compound  symmetry  functional  remark  magnetic moment [μB/atom]
PtBrCl  P-1  r²SCAN+rVV10  -  0.00
TiGdNaO₄  Ama2  r²SCAN+U  the magnetic order is undecided  1.00
ThI₃F  C2/m  rev-vdW-DF2  -  0.00
PtPbS₃  Pnma  r²SCAN+rVV10  -  0.00
tetragonal CrB  -  DFT (PBE)  -  0.00
Co₄Pr₂Ra₆O₁₅  Cc  r2SCAN meta-GGA  4f moments left out; the magnetic order is undecided  0.30
ThC7  C2/m  r²SCAN+rVV10  -  0.00
MnMgBi₂O₆  R3  r²SCAN+U  -  0.00
AlPd₂Lu  Cmcm  r2SCAN meta-GGA  -  0.00
KC₉  R-3m  r2SCAN meta-GGA  -  0.00
SnZnTl₂Se₄  I-4  HSEsol  -  0.00
PbBeO3  R-3c  r2SCAN meta-GGA  -  0.00
V₃Rb₂Fr₂F₁₀  C2/m  r²SCAN+U  -  0.00
H₃OVBr₃  P6₃  r²SCAN+U  -  0.00
Mg₅Cu₂Rb₄S₈  P-42m  r2SCAN meta-GGA  -  0.00
HgAg₂O₂  Ibam  HSE06 hybrid DFT  -  0.00
V₂O₄H  Pmc2₁  r²SCAN+U  -  0.43
NbI₂Br₃  Pmmn  HSE06+D3  -  0.00
TlMn₂AsTe  Cmcm  r2SCAN meta-GGA  -  0.00
ordered Ga₀.₇₅Al₀.₂₅  Cm  r2SCAN meta-GGA  -  0.00
CrOBr  Pmmn  DFT (PBE)  -  0.00
VKN₂  P4/nmm  r²SCAN+rVV10  -  0.00
Ta₄Te  P4/nmm  DFT (PBE)  -  0.00
MnNaF₅  Immm  r²SCAN+U  -  0.00